Simulation summary

BaAu2Ge2 in I4/mmm | r²SCAN | ε″ (interband, 3 eV): 9.8 | ε″ (interband, 5 eV): 5.7
Ta3MoCo2 in Fmm2 | r²SCAN | ε″ (interband, 0.5 eV): 87 | ε″ (interband, 0.75 eV): 61 | ε″ (interband, 1 eV): 48 | ε″ (interband, 1.25 eV): 43 | ε″ (interband, 1.5 eV): 39 | ε″ (interband, 2 eV): 31
Ta2SeS2 in P21/m | r²SCAN | ε″ (interband, 0.5 eV): 35 | ε″ (interband, 0.75 eV): 18 | ε″ (interband, 1 eV): 13 | ε″ (interband, 1.25 eV): 11 | ε″ (interband, 1.5 eV): 8.4 | ε″ (interband, 2 eV): 5.7
CaPd4Si4 in P42/nmc | r²SCAN | ε″ (interband, 0.5 eV): 28 | ε″ (interband, 0.75 eV): 37 | ε″ (interband, 1 eV): 31 | ε″ (interband, 1.25 eV): 30 | ε″ (interband, 1.5 eV): 24 | ε″ (interband, 2 eV): 22